Simulation summary

formula, symmetry, functional, result
La₆Ru₃Ag, P2₁/m, DFT-r2SCAN, mean Bader charge on lanthanum atoms 1.10 e; mean Bader charge on ruthenium atoms -1.79 e; mean Bader charge on silver atoms -1.22 e
Na₆CdI₈, Fm3̄m, DFT-HSE06, calculated minimum direct energy gap 3.50 eV; calculated band gap including spin-orbit coupling 3.22 eV; calculated direct band gap with SOC 3.22 eV
CsGdHgTe₃, Cmcm, r2SCAN+rVV10 shifted to the HSE06 gap, "calculated absorption onset relative to the band gap 0.16 eV; E_onset (direct absorption, α = 10/μm) 2.59 eV; α_dir(589 nm) 3.3 per μm; ideal solar conversion efficiency of a 0.5 micron thick PV cell without phonon-assisted absorption 23.7 %"
Mg₃MnIr₂, Fd3̄m, DFT-r2SCAN, Mn spin moment magnitude (with SOC) 3.34 μB
Ba₂CaB₂S₆, C2/m, DFT-r2SCAN, dE_g/dP -16.1 meV/GPa; calculated band gap volume deformation potential 0.65 eV; calculated volume deformation potential of the minimum direct band gap 0.90 eV; bulk modulus 40.5 GPa
Ta₂WTe₆, C2/m, r2SCAN+rVV10, percentage of solar radiation absorbed by an opaque slab 61 %; daylight transmittance of a 10 nm film 34 %; spectral extent of optical hyperbolicity 0.00 eV; average interband ε₂ between 800 and 2500 nm 13
K₃Ca(CO₃)(PO₄), P2₁/m, DFT-r2SCAN, ΔEf -2.44 eV atom⁻¹
Y₄Fe₂Ga₅, P2/m, DFT-r2SCAN, g(EF) 0.57 per eV per atom
BaPd₆In₁₂, R3̄m, DFT-r2SCAN, real part of the relative permittivity at 633 nm -13; imaginary part of the dielectric function at 633 nm 22
SrSn₂Br₆·5H₂O, C2/c, r2SCAN+rVV10, elastic modulus c46 -0.7 GPa
TlPdPuSe₃, Cmcm, r2SCAN+rVV10, V/N 24.9 A^3/atom
ordered Ba₀.₅Sr₀.₅NiO₃, P6̄m2, r2SCAN+U, bulk modulus 101 GPa
Nb4BC2, Cmcm, DFT-r2SCAN, reflectivity for light of wavelength 450 nm 47 %; reflectivity for light of wavelength 550 nm 53 %; reflectivity for light of wavelength 633 nm 58 %; reflectivity for light of wavelength 650 nm 58 %
Y2GeSe, R-3m, r2SCAN+rVV10, volume-specific absorption cross-section σ_abs/V of a small sphere in H₂O (400–700 nm) 15 μm²/μm³; volume-specific absorption cross-section σ_abs/V of a small sphere in H₂O (700–1350 nm) 6.3 μm²/μm³
CsTiGeI6, C2, r2SCAN+U+rVV10, valence-band effective DOS at 300 K 5.4e+19 cm^-3; ΔE to next VB (same spin) 0.56 eV; E_VBM − E_VBM(opposite spin) 0.34 eV
Y₁₂Cu₅In, Immm, DFT-r2SCAN, calculated bandgap energy 0.00 eV